{"formula": "TiSi3C4", "sg": "R3m", "xc": "revTPSS", "remark": "doubtful: it includes the strain energy of another functional's geometry", "ΔEf [eV atom⁻¹]": -0.3}
{"formula": "Bi3SbTe4S2", "sg": "Pm", "xc": "DFT (LDA)", "mean atomic volume [Å3/atom]": 29}
{"formula": "In4BiSb3", "sg": "P-43m", "xc": "SCAN", "remark": "doubtful: it includes the strain energy of another functional's geometry", "enthalpy of mixing ΔH_mix from the F-43m end members InSb and InBi [meV per atom]": 4.163}
{"formula": "Rh2Al3", "sg": "P-3m1", "case": "in the unit cell of Pt2Al3", "xc": "DFT-HSE06", "calculated energy gap [eV]": 0.0}
{"formula": "Li2CuGaF6", "sg": "C2/m", "xc": "PBEsol+D3(BJ)", "mean atomic volume [Å3/atom]": 11}
{"formula": "CsInO2", "sg": "R-3m", "xc": "DFT-HSE06", "calculated energy gap [eV]": 3.6}
{"formula": "Ca5MgS6", "sg": "C2/m", "xc": "DFT-PBEsol", "static k value": 13}
{"formula": "Rb2GaAlO4", "sg": "I-4", "xc": "DFT-HSE06", "calculated energy gap [eV]": 5.3}